## α-cristobalite SiO2(101) with 4.9 single silanols per nm², band of the bend of OH bonded to Si (mixed with the Si-O stretch of OH bonded to Si; 2 modes per cell) at the reacting site after the step O-MoCl4* + H2O → O-MoCl3(OH)* + HCl (earlier: MoCl5 binds at O-H and loses Cl as HCl), 1.6 nm² cell
r2SCAN+rVV10 results
remark: such values missed their lab check in r2SCAN+rVV10; the product may have lower forms
harmonic band position averaged over modes with intensities as weights: 1007 cm⁻¹